RPBE run on Bi-doped Σ9 (114)[1-10] symmetric tilt grain boundary of fcc Cu, area per solute atom of 1.08 nm² (remark: only its sign in r2SCAN was checked against measurements) finished: free-surface minus interface segregation energy per solute atom (Rice-Wang, negative = embrittling), with the most stable site on either fracture surface = -1.59 eV
r²SCAN run on niobium metal (Nb) (Im-3m), Zn in solid solution (remark: this method missed its lab check) finished: equilibrium Ea for interstitial diffusion, from the ground-state site = 2.96 eV
r2SCAN molecular dynamics run on Cl-covered monoclinic HfO2(-111) with 2.3 terminal (on-top) and 6.9 bridging Cl per nm², recoil ejection of HfCl3 from the surface, collective outward surface-normal recoil of 17.21 eV on HfCl3 with its co-shared ligands, 4 Hf-O and 5 Cl-Hf substrate bonds, Hf 2.16 Å below the highest atom, 1.31 nm² cell, 0 K, one trajectory (remark: may be off, as the trajectory didn't conserve energy well) finished: potential energy change ΔV at 15.9 fs along the trajectory = 2.07 eV, potential energy change ΔV at 32.57 fs along the trajectory = 4.05 eV, potential energy change ΔV at 52.89 fs along the trajectory = 5.78 eV, potential energy change ΔV at 73.44 fs along the trajectory = 6.88 eV, potential energy change ΔV at 97.57 fs along the trajectory = 8.46 eV, potential energy change ΔV at 124.53 fs along the trajectory = 10.06 eV
r²SCAN run on Al-site Si near the a-Al2O3/a-SiO2 interface, 1.0 Å deep in the a-Al2O3 layer measured from interface 2, bonded to 4 O (remark: one site in one model; shallow levels aren't counted) finished: stable charge q between the valence and conduction band edges of a-Al2O3 = 1 e
r²SCAN run on Cu diffusion along the coincidence interface of Rh(111) with O-terminated α-quartz SiO2(0001), matched at 13:4 surface cells, rotated by 13.9°, SiO2 strained by -1.5% and -1.5% (remark: this method missed its lab check; an idealized interface) finished: energy of substitutional Cu relative to the lowest-energy Cu configuration there = 0.00 eV, relative energy of the substitutional Cu–vacancy pair on Rh sites, referenced to the most stable Cu state there = 0.36 eV, energy of interstitial or interstitialcy Cu above the most favourable Cu configuration there = 0.16 eV
r2SCAN with HSE06 band edges + a polaron self-interaction correction run on Al7BN8 (Cm), K on B's site, an ordered alloy, in the growth that favours it most, with chemical potentials relative to the elements of 0 eV for K and -1.72 eV for B (remark: the host itself is unstable; the chemical potentials are unsure; not checked against measurements) finished: charge-state -1 formation energy (EF at the VB maximum) = 4.92 eV
ωB97M-V//r2SCAN+rVV10 with a CCSD(T) cluster correction run on amorphous SiO2 with 4.1×10¹⁴ F atoms/cm², ligand transfer F* + Zn(CH3)2 → CH3* + ZnF(CH3), which hands CH3 to a top Si atom (originally bonded to 3 O and 1 F), 1.45 nm^2 surface supercell (remark: not checked against measurements; one patch of a glass that a learned potential made; the surface is metastable, as it has a lower form) finished: E_ads before reaction (negative = bound) = -0.40 eV, ΔEr from isolated reactants to desorbed products = 0.38 eV, reaction energy before product desorption, relative to the separated reactants = -0.08 eV, energy change on desorption of the gaseous product = 0.46 eV
HSE06 on r2SCAN geometries run on amorphous In-Zn oxide (In:Zn = 1:3), In atom (bonded to 5 O; to 6 O without the defect; 2.66 Å from the defect) at interstitial H (charge -1; as a hydroxyl; nearest metals Zn at 2.5 Å, In at 2.5 Å, Zn at 2.6 Å, In at 2.7 Å and Zn at 2.7 Å) (remark: such values missed their lab check, which had only other elements; a learned potential made the glass; it may ionize in a larger cell; metals trap two of the electrons, and in HSE06 such forms are almost never as stable as charge +1) finished: quadrupole coupling constant C_Q of ¹¹⁵In = -290 MHz
r²SCAN run on low-density amorphous structure of InGaZnO4 at 4.75 grams per cubic centimetre, In atom (with a share of the trapped electrons; neighbours O at 2.13, 2.14, 2.14, 2.19 and 2.38 Å; nearest metal Zn at 2.88 Å; 2.39 Å from the defect) at an O vacancy holding one H (charge -1; as H on metal; the missing O was bonded to 2 In, 1 Ga and 1 Zn; nearest metals In at 1.7 Å, Ga at 2.0 Å, In at 2.4 Å, Zn at 2.7 Å and Zn at 3.4 Å) (remark: a learned potential made the glass; it may ionize in a larger cell; metals trap two of the electrons, and in HSE06 such forms are almost never as stable as charge +1) finished: excess s-electron population in the atomic sphere over that of the same atom in the absence of the defect = 0.05
HSE06 on r2SCAN geometries run on amorphous InGaO_x (In/Ga = 2/1), O atom (bonded to 2 In and 1 Ga; 3.87 Å from the defect) at an O vacancy (charge 0; the missing O was bonded to 2 In and 1 Ga; nearest metals In at 1.9 Å, In at 2.1 Å, Ga at 2.2 Å, In at 3.6 Å and In at 3.6 Å) (remark: such values missed their lab check; a learned potential made the glass; it may ionize in a larger cell) finished: ¹⁷O quadrupole coupling C_Q (eQV_zz/h) = 3.91 MHz
r2SCAN molecular dynamics run on (10-10) surface of β-phase Si3N4, originally clean, then O-substituted (2 N replaced by 3 O, 0.8 per nm²), recoil ejection of O from the surface, 9.445 eV O recoil perpendicular to and away from the surface, outermost site, 2 O–Si surface bonds, cell area 1.32 nm², 0 K, one run finished: local magnetic moment in the atomic spheres of the O at 5.27 fs = 0.00 Bohr magnetons, local magnetic moment in the atomic spheres of the O at 11.93 fs = 0.00 Bohr magnetons, local magnetic moment in the atomic spheres of the O at 21.81 fs = 1.15 Bohr magnetons, local magnetic moment in the atomic spheres of the O at 33.72 fs = 1.36 Bohr magnetons, local magnetic moment in the atomic spheres of the O at 53.19 fs = 1.43 Bohr magnetons, local magnetic moment in the atomic spheres of the O at 75.65 fs = 1.48 Bohr magnetons
LDA on r2SCAN+rVV10 geometries run on free-standing (001) slab of polar orthorhombic (Pca21) Hf0.5Zr0.5O2 with 6 cation layers, polar axis ∥ c, Hf–Zr alternating planes, 1×2 cell, 2(OH⁻ on +P face + H⁺ on −P face), 2 Lu on Hf and 1 V_O per 53 Å² cell, dopants away from both surfaces in the middle layers (remark: not checked against measurements; includes a rearrangement of a face) finished: E_sol(Lu), bixbyite Lu2O3 consumed, monoclinic HfO2 released = -0.056 eV per Lu
r2SCAN-D4//ωB97X-D3(BJ) run on WO(OH)Cl3 + H2O → WO(OH)2Cl2 + HCl (gas-phase protonolysis) (remark: the same calculation in ωB97M-V missed its lab check on transition metals' reaction enthalpies) finished: enthalpy change of the reaction at 298 K = -7.5 kJ/mol
ωB97M-V//ωB97X-D3(BJ) run on gas-phase dissociation SbH(iPr)2⁺ → SbH(iPr)⁺ (rearranged) + iPr (remark: not checked against measurements) finished: reaction energy for dissociation at 0 K = 1.99 eV
DD-PBE0 on HSE06 geometries run on zinc-blende Si0.5Ge0.5 (F-43m), W_i center, an ordered alloy, charge +1, spin 1/2, about C3v symmetry, nucleus: Ge with 4 Si at 2.40 Å, 4.92 Å from the atom with the most spin (remark: sensitive to the k-mesh) finished: N↑ − N↓ in the atom's Voronoi cell = 0.054 electrons
r²SCAN run on metallic rhodium (Rh) (Fm-3m), free-standing (111) nanofilm (thickness 3.08 nm), 14 layers of atoms, upper face decorated with ordered hydrogen adatoms (8 nm⁻²), J ∥ [10-1], T = 300 K, decomposed by projected weight in spheres around the atoms (remark: magnetic here, unlike the bulk, perhaps spuriously; functionals differ widely on its moments) finished: fraction of the ballistic conductance carried by surface states (more than 75% of their weight within 5 Å of the surface) = 1 %